Simulation summary

formula, space group, system, theory, result
β-Ga₂O₃, C2/m, "nitrogen replacing oxygen paired with germanium replacing gallium, charge +1, spin 1/2, on the Ga site with 4 O at a mean 1.84 Å and the O site with 3 Ga at a mean 1.87 Å, about C1 symmetry, nucleus: Ga with 4 O at 1.82 to 1.87 Å, 3.39 Å from the atom with the most spin", hybrid DFT (HSE06), quadrupole coupling eQVzz/h of ⁶⁹Ga -16.7 MHz; field-gradient asymmetry η 0.89; net spin on the atom (in its Voronoi cell) -0.001 electrons; net p spin on the atom (in its PAW sphere) -0.001 electrons
GaN, -, "tin replacing gallium paired with lithium replacing gallium, charge 0, spin 1/2, about C1 symmetry, nucleus: Ga with 4 N at 1.93 to 1.95 Å, 1.94 Å from the atom with the most spin", DD-PBE0 on HSE06 geometries, quadrupole coupling eQVzz/h of ⁶⁹Ga 11.7 MHz; net spin on the atom (in its Voronoi cell) -0.005 electrons
α-Al2O3, R-3c, "Ga on Al's site next to Mg on Al's site, charge +1, spin 1, about C1 symmetry, nucleus: Ga with 6 O at 1.90 to 2.06 Å, part of the defect, 4.86 Å from the atom with the most spin", PBEsol on HSE06 geometries, quadrupole coupling eQVzz/h of ⁶⁹Ga 9.13 MHz; net spin on the atom (in its Voronoi cell) 0.002 electrons